clean surface of HfO₂ in the amorphous phase, O atom (bonded to H and C, and to Hf of the surface; donating an H bond to O) of intact adsorbed MeOH, at a coverage of 0.84/nm² by r2SCAN+rVV10 (remark: one small patch, and a learned potential made the glass; at best metastable, as a reacted form is lower) -> oxygen–hydrogen bond length 1.01 angstrom, oxygen–carbon bond length 1.44 angstrom, adsorbate–substrate bond distance d(O–Hf) 2.20 angstrom, r(H···O) as hydrogen-bond donor 1.71 angstrom, height along the surface normal, measured from the adsorbate-free slab's topmost heavy atom 0.1 angstrom
uncovered (110) face of tungsten, O atom (bonded to H and O) of intact adsorbed H2O2, at a coverage of 0.88/nm² by r2SCAN+rVV10 (remark: at best metastable, as a reacted form is lower) -> oxygen–hydrogen bond length 0.98 angstrom, r(O-O) 1.50 angstrom, height along the surface normal, measured from the adsorbate-free slab's topmost heavy atom 3.1 angstrom